Calculated properties

crystal & space group & theory & result \\
\hline
V$_5$Mo & Cmmm, No. 65 & r2SCAN & average QTAIM atomic volume of V 12.7 Å^3; average QTAIM atomic volume of Mo 18.8 Å^3 \\
Sr$_2$PtAu$_3$ & Pmm2, No. 25 & r2SCAN & average QTAIM atomic volume of Sr 18.6 Å^3; average QTAIM atomic volume of Pt 28.0 Å^3; average QTAIM atomic volume of Au 28.4 Å^3 \\
AuScSnS3 & Cmcm & r2SCAN & average QTAIM atomic volume of Au 24.5 Å^3; average QTAIM atomic volume of Sc 10.3 Å^3; average QTAIM atomic volume of Sn 20.7 Å^3; average QTAIM atomic volume of S 26.3 Å^3 \\
ZrTaGa & Fmmm, No. 69 & r2SCAN & average QTAIM atomic volume of Zr 15.7 Å^3; average QTAIM atomic volume of Ta 20.6 Å^3; average QTAIM atomic volume of Ga 18.6 Å^3 \\
Ta2Ru5CuB2 & P4/mbm, tetragonal & r2SCAN & average QTAIM atomic volume of Ta 12.7 Å^3; average QTAIM atomic volume of Ru 15.1 Å^3; average QTAIM atomic volume of Cu 10.9 Å^3; average QTAIM atomic volume of B 7.1 Å^3 \\
Sc$_8$P$_3$OS$_3$ & R-3m, No. 166 & r2SCAN & average QTAIM atomic volume of Sc 12.2 Å^3; average QTAIM atomic volume of P 27.9 Å^3; average QTAIM atomic volume of O 14.7 Å^3; average QTAIM atomic volume of S 25.9 Å^3 \\
GdNiSi$_2$ & Cmcm, No. 63 & r2SCAN & average QTAIM atomic volume of Gd 16.6 Å^3; average QTAIM atomic volume of Ni 14.7 Å^3; average QTAIM atomic volume of Si 17.1 Å^3 \\
Ba$_6$Ti$_5$OS$_{15}$ & C222$_1$, No. 20 & r2SCAN & average QTAIM atomic volume of Ba 26.1 Å^3; average QTAIM atomic volume of Ti 8.7 Å^3; average QTAIM atomic volume of O 14.7 Å^3; average QTAIM atomic volume of S 28.0 Å^3 \\